We ran r²SCAN+rVV10 with HSE06 band edges on Pbam Bi2Al4O9(010) on P63mc ZnO(11-20) and found that its valence offset (film less substrate) is 0.0262 eV and its conduction offset (film less substrate) is 1.36 eV.

When θ-copper dialuminide(2 1 1) surface in I4/mcm is calculated with r2SCAN meta-GGA, the work function is 4.19 eV.

When Pm-3m HoHg(110) on F-43m SiC(110) is calculated with r²SCAN+rVV10 with HSE06 band edges (remark: this method failed a lab check: a barrier's change between two metals on one substrate; 4f levels left out), the electron barrier is 0.580 eV and the hole barrier is 1.64 eV.

We ran r²SCAN+rVV10 on R3m MoS2(0001) on Fd-3m Ge(111) and found that its work of separation is 0.462 J/m², its shortest distance across is 2.75 Å and its interface dipole is 0.218 eV.